Simulation summary

At the DFT (r2SCAN) level, Zr at the Σ17 (530)[001] symmetric tilt grain boundary in bcc Mo (substituting for Mo 1.9 Å from the boundary plane, one solute atom per 0.87 nm²) (remark: this method missed its lab check) shows a segregation energy ΔE_seg from a bulk Mo substitutional site (negative if bound) of -0.48 eV.